Computed values

Within DFT (r2SCAN), WO3 (P1) is found to have a ΔHf of -1.83 eV per atom. Experimentally, WO3 (α) has a formation enthalpy of -842.9 kJ/mol, or -2.184 eV/atom (298 K). Al2Au2Dy(1 1 2) surface (P4/nmm) was studied in DFT (r2SCAN) (remark: on (112), next to Al and Dy), where its EFS(NH3 dissociation, adjacent fragments, r²SCAN) equals -1.86 eV. Within a hydrogen-like model (on r2SCAN's band mass), substitutional F on the O site (FO) in Zn2Ge3O8 (P4332) (remark: a hydrogen-like estimate) is found to have a dopant donor level below the CBM (HSE06) of 0.04 eV and a HSE06-calculated depth ΔE of the deepest defect level from the closer of Ec and Ev of 0.04 eV. Al31Bi2Sb15As16 (C2) was studied in HSEsol, where its calculated band-gap energy equals 0.53 eV. Within r2SCANh, Al7Zn7AgGeP8S8 (R3m) is found to have a calculated fundamental gap including spin–orbit effects of 1.58 eV, a calculated density of 3.42 g/cm³ and a formation energy ΔEcp relative to the most competing phases of 31 meV atom⁻¹. Ca2AuN (Cmcm) was studied in r2SCAN+rVV10, where its modulus of rigidity (G) equals 36 GPa and its Young's modulus (Y) equals 92 GPa. Within hybrid DFT (HSE06), Ga3Mo3Ge2As (C2) is found to have a calculated band-gap energy of 0.00 eV. Within DFT (r2SCAN), Al2ZnAs2Te (Pmn21) is found to have a total magnetic moment per atom of 0.00 μB per atom. Cu2NS4 (C2/m) was studied in r2SCAN+rVV10, where its exfoliation energy per unit area equals 7.9 meV/Å². Ni8TaZr7As8 (Pm) was studied in DFT (r2SCAN), where its total magnetic moment per atom equals 0.00 μB per atom. The (100) surface of SrYMgTaO6 (P21) was studied in DFT (r2SCAN), where its specific surface energy equals 1.36 J/m2. CuCa3Sr3Li8P3N12 (P21) was studied in r2SCAN+U, at the ground state's structure, where its estimated depth of the Ce³⁺ 5d level below the conduction band edge equals 0.69 eV. Within DFT (r2SCAN), In3LuO6 (Ia-3) is found to have an average volume per atom of 13.4 Å^3/atom. Within r2SCAN+rVV10, BiPbAgRb2Te4 (P3m1) is found to have a calculated band-gap energy of 0.00 eV. CoLa (R-3m) was studied in DFT (r2SCAN), where its calculated band-gap energy equals 0.00 eV. Within r2SCAN+rVV10, Sb4AsN35 (P1) (spin polarisation off) is found to have a ΔHf of 0.59 eV per atom.